Calculated properties

Calculations on AgAuS (space group P1) (P1 order with 62% unlike pairs) with r2SCAN+D3(BJ) (remark: doubtful: the cells may differ in a second way, such as a distortion that only some of them made, so their differences needn't come from the stated change) yield an energy relative to the P21/m order of -16.91 meV/atom.

With N12, we obtain for Zr2S3Se (space group Pm) a hole mass (harmonic mean over directions) of 0.768 m_e.

Calculations on MgCo4Ga3 (space group R-3m) with OFR2 (remark: doubtful: it includes the strain energy of another functional's geometry) yield an energy of formation of -0.22 eV per atom.

With DFT-LDA, we obtain for HfSi5C3Ge3 (space group P3m1) (remark: doubtful: it includes the strain energy of another functional's geometry) an energy of formation of 0.15 eV per atom.

With MACE-MPA-0 (machine-learned potential), we obtain for Ge5Si7C4 (space group Pm) (+1% uniaxial strain along [001]) an energy relative to the unstrained cell of 0.500 meV/atom and a uniaxial stress, positive in tension of 1.027 GPa.

With r²SCAN, we obtain for Cd5S2SeTe2 (space group I4mm) (at 2 GPa) a density of states within about 0.2 eV of the Fermi level of 0.122 states/eV per atom.

With GGA-PBEsol, we obtain for CdPbSeTe (space group P4/nmm) (remark: doubtful) a refractive index at 589 nm of 5.192.

With r2SCAN+rVV10, we obtain for HfSn2PtSe8 (space group P3m1) a calculated smallest direct gap of 1.255 eV.

With vdW-DF2, we obtain for Ca2FeO3 (space group Immm) a density of states within about 0.2 eV of the Fermi level of 0.384 states/eV per atom, a spin polarisation near the Fermi level of -88.96 % and a largest spin moment on one atom of 1.803 μB.

Calculations on Ti4C3As (space group R-3m) with r²SCAN yield a volume of 11.8 Å³ per atom.

Calculations on Ge5Si3C6 (space group Cm) (-2% biaxial strain in the (001) plane) with PET-OMat-S (machine-learned potential) yield an energy relative to the unstrained cell of 10.05 meV/atom and a mean in-plane stress, positive in tension of -6.333 GPa.

Calculations on FeTeCl7 (space group P1) (at 4 GPa) with r2SCAN+D3(BJ) yield a largest spin moment on one atom of 3.835 μB.